AlNbO4 (Pbcn), holes / r2SCAN with spin–orbit coupling / Seebeck coefficient at 900 K and a carrier concentration of 1e+18 cm⁻³ 811 μV K⁻¹ / Seebeck coefficient at 900 K and a carrier concentration of 1e+19 cm⁻³ 613 μV K⁻¹ / Seebeck coefficient at 900 K and a carrier concentration of 1e+20 cm⁻³ 416 μV K⁻¹ / Seebeck coefficient at 900 K and a carrier concentration of 1e+21 cm⁻³ 229 μV K⁻¹